Computed values

formula  system  method  remark  transition level above valence band of 4H-SiC (+1/0) [eV]  transition level above valence band of 4H-SiC (0/-1) [eV]
C on Si's site with added H near the interface of nitrided SiO2 on the polar faces of 4H-SiC  nitrided SiO₂/4H-SiC interface 1 (Si face, (0001)), 3.2 Å into the 4H-SiC  TASK  one site in one model; the passivant doesn't stay bonded at the defect; the same calculation in HSE06 missed its lab check  1.30  1.65